## Fe3Co5Pt [Imm2, No. 44]
PET-OMat-S (machine-learned potential) results
remark: doubtful: the cell and its end members may not have kept one structure
energy of mixing from Co8Pt and Fe8Pt in the I4/mmm structure: 8.262 meV/atom